Computed values

At the r²SCAN level, interstitial N next to interstitial N in monoclinic HfO2 (space group P21/c) (charge -2, at a 3-fold site of O, C1 symmetry, local vibrational mode: the only one, mainly a stretch of N-N) (remark: its lab check passed, but had no case like this) shows a ¹⁴N → ¹⁵N isotope shift of the harmonic frequency with both defect N atoms substituted of -53.4 cm^-1.

According to r²SCAN, a Sc_Si-C_i pair in 4H-SiC (4H polytype, charge +1, Cs symmetry, local vibrational mode: the only one, mainly a stretch of C-C) has a harmonic isotopic shift Δν relative to ¹²C on ¹³C labeling of the defect's C atom of -33.5 cm^-1 and a Δω_harm (¹²C→¹³C, one C at 1.26 Å from defect C) of -34.7 cm^-1.

According to r²SCAN, a P_Si-V_Si pair in α-quartz SiO2 (charge -3, C1 symmetry, local vibrational mode: the highest of 2 found about its light atoms, mainly a stretch of O-P) (remark: its lab check passed, but had no case like this; further local modes may be missing) has a Δω_harm (¹⁶O → ¹⁸O at an O site 1.45 Å from the defect P) of -38.7 cm^-1.

According to r²SCAN, an As_C-C_i pair in cubic C (space group Fd-3m) (charge 0, Cs symmetry, local vibrational mode: the 4th highest of 4 found about its light atoms) (remark: the defect's name may not fit its relaxed structure; the defect has a further local mode, which wasn't calculated) has a harmonic isotopic shift Δν relative to ¹²C on ¹³C labeling of the defect's C atom of -14.1 cm^-1.

According to r²SCAN, C on Si's site next to Ge on Si's site in β-Si3N4 (space group P63/m) (charge +1, C1 symmetry, local vibrational mode: the highest of 2) has a harmonic isotopic shift Δν relative to ¹²C on ¹³C labeling of the defect's C atom of -30.9 cm^-1 and a harmonic ¹⁴N → ¹⁵N isotope shift for an N atom 1.38 Å from the defect C atom of -7.4 cm^-1.

According to r²SCAN, a C_Al-C_O pair in alpha-Al2O3 (charge +3, C1 symmetry, local vibrational mode: the 2nd highest of 4, mainly a stretch of O-C) (remark: its lab check passed, but had no case like this; the structure may be metastable in r2SCAN) has a ¹²C→¹³C isotope shift of the harmonic frequency with both defect C atoms substituted of -30.9 cm^-1 and a Δω_harm (¹⁶O → ¹⁸O at an O site 1.38 Å from the defect C) of -8.7 cm^-1.

According to r²SCAN, the point defect H_i in monoclinic Ga2O3 (charge +1, Cs symmetry, local vibrational mode: the highest of 3, mainly a stretch of O-H) (remark: rough, as the stretch pulls hard on its neighbours) has a deuterium isotopic shift Δν in the harmonic approximation (D substituted for the defect H) of -529.1 cm^-1, a H/D wavenumber ratio in the harmonic approximation on deuteration of the defect of 1.351 and a Δω_harm (¹⁶O → ¹⁸O at an O site 1.06 Å from the defect H) of -9.0 cm^-1.

According to r²SCAN, a Ta_Hf-H_i pair in monoclinic HfZrO4 (space group Pc) (polar orthorhombic phase, Hf and Zr in alternate (001) planes, charge 0, C1 symmetry, local vibrational mode: the 3rd highest of 3) has a deuterium isotopic shift Δν in the harmonic approximation (D substituted for the defect H) of -315.7 cm^-1 and a H/D wavenumber ratio in the harmonic approximation on deuteration of the defect of 1.359.

At the r²SCAN level, a B_Si-H_i pair in Si (charge 0, C3v symmetry, local vibrational mode: the 3rd highest of 3) shows a ¹¹B→¹⁰B isotope shift of the harmonic frequency for the defect's B atom of 18.6 cm^-1.

According to r²SCAN, a C_B-H_i pair in c-BN (charge +1, C3v symmetry, local vibrational mode: the only one, mainly a stretch of N-H) (remark: rough, as the stretch pulls hard on its neighbours) has a deuterium isotopic shift Δν in the harmonic approximation (D substituted for the defect H) of -728.1 cm^-1, a H/D wavenumber ratio in the harmonic approximation on deuteration of the defect of 1.375 and a harmonic ¹⁴N → ¹⁵N isotope shift for an N atom 1.05 Å from the defect H atom of -3.2 cm^-1.

According to r²SCAN, the point defect N_i in GaN (charge -1, Cs symmetry, local vibrational mode: the 5th highest of 5, in a phonon gap) (remark: its lab check passed, but had no case like this) has a harmonic ¹⁴N → ¹⁵N isotope shift for the defect N atom of -5.9 cm^-1.

According to r²SCAN, a Li_Zn-Si_Ga pair in monoclinic InGaZnO4 (space group P2/m) (Ga and Zn ordered in rows, charge 0, C1 symmetry, local vibrational mode: the 4th highest of 4) (remark: its lab check passed, but had no case like this) has an isotopic shift Δν in the harmonic approximation (³⁰Si relative to ²⁸Si at the Si atom of the defect) of -7.4 cm^-1.